## ZnNi2TeO6 in Pnnm
r2SCAN+U and HSE06 results
remark: has imaginary modes
ε$_{∞}$: 4.07
RI: 2.02
linear birefringence: 0.074
R (below E$_{g}$): 0.114
α$_{e}$: 13.2 Å³ per formula unit
maximum polar-mode LO frequency ω$_{LO}$: 878 cm⁻¹

## Rb2NaNiF6 in I4/mmm
HSE results
ε$_{∞}$: 2.27
RI: 1.51
linear birefringence: 0.025
R (below E$_{g}$): 0.041
α$_{e}$: 10.2 Å³ per formula unit

## tetragonal MgAs$_{2}$O$_{4}$ in P4$_{2}$/mbc
HSE results
ε$_{∞}$: 3.47
RI: 1.86
linear birefringence: 0.177
R (below E$_{g}$): 0.091
α$_{e}$: 10.6 Å³ per formula unit

## 4H-lead(II) iodide
r2SCAN and r2SCAN+rVV10 results
ε$_{∞}$: 5.60
ε$_{ionic}$: 10.6
RI: 2.37
linear birefringence: 0.310
R (below E$_{g}$): 0.165
α$_{e}$: 18.4 Å³ per formula unit
experiment: PbI2 (P-3m1): electronic permittivity = 6.1 (in the basal plane, infrared reflectivity), refractive index = 2.7

## Rb2U3O8(TeO3)2 in P-1
r²SCAN results
ε$_{∞}$: 3.63
ε$_{ionic}$: 11.5
RI: 1.91
linear birefringence: 0.346
R (below E$_{g}$): 0.097
α$_{e}$: 42.5 Å³ per formula unit

## monoclinic indium vanadate in C2/m
HSE results
ε$_{∞}$: 3.65
RI: 1.91
linear birefringence: 0.006
R (below E$_{g}$): 0.098
α$_{e}$: 9.27 Å³ per formula unit

## cubic Sr$_{2}$MgIrO$_{6}$ in Fm$\bar{3}$m
HSE results
ε$_{∞}$: 5.20
RI: 2.28
linear birefringence: 0.000
R (below E$_{g}$): 0.152
α$_{e}$: 17.1 Å³ per formula unit

## tetragonal K$_{2}$Li(NH$_{2}$)$_{3}$ in P4$_{2}$/m
HSE results
ε$_{∞}$: 2.45
RI: 1.56
linear birefringence: 0.023
R (below E$_{g}$): 0.049
α$_{e}$: 10.6 Å³ per formula unit

## monoclinic C$_{4}$H$_{7}$LiO$_{2}$ in P2$_{1}$/c
r2SCAN and r2SCAN+rVV10 results
ε$_{∞}$: 2.29
ε$_{ionic}$: 0.74
RI: 1.51
linear birefringence: 0.084
R (below E$_{g}$): 0.042
α$_{e}$: 8.71 Å³ per formula unit

## La4Cu6MgS10 in P-1
HSE results
ε$_{∞}$: 7.22
RI: 2.69
linear birefringence: 0.069
R (below E$_{g}$): 0.209
α$_{e}$: 65.6 Å³ per formula unit

## rhombohedral CoSi(BO$_{3}$)$_{2}$ in R$\bar{3}$
HSE results
ε$_{∞}$: 3.28
RI: 1.81
linear birefringence: 0.083
R (below E$_{g}$): 0.083
α$_{e}$: 8.48 Å³ per formula unit

## tetragonal SrMnAsF in P4/nmm
r2SCAN and HSE06 results
ε$_{∞}$: 6.14
ε$_{ionic}$: 6.15
RI: 2.48
linear birefringence: 0.582
R (below E$_{g}$): 0.181
α$_{e}$: 11.7 Å³ per formula unit